Within DFT-r2SCAN, the (21-34) face of YGd3O6 in R-3, no. 148 (GdO2 termination above Gd) is found to have a surface formation energy of 1.24 J/m².
Within r2SCAN with HSE06 band edges, a Cl-for-O substitution in ScY3O6 in Cmc21, no. 36 (8b site (0.16, 0.01, 0.27)) (remark: further charges may be stable) is found to have a (+/0) thermodynamic transition level above the valence band edge of 4.61 eV and a (+/0) thermodynamic transition level below the conduction band edge of 0.78 eV.
Within r2SCAN with HSE06 band edges, Al on Be's site in zinc-blende BeS in F-43m (in the growth that favours it most) is found to have a defect formation energy of the +1 charge state for EF at the valence band edge of -2.05 eV, a defect formation energy of the 0 charge state for EF at the valence band edge of 1.94 eV and a defect formation energy of the -1 charge state for EF at the valence band edge of 6.71 eV.
boron nitride (BN) in P63/mmc, no. 194 was studied in r2SCAN+rVV10, where its formation energy equals -1.40 eV/atom. In experiments on it, the formation enthalpy is -254 kJ/mol (hexagonal (graphite-like)).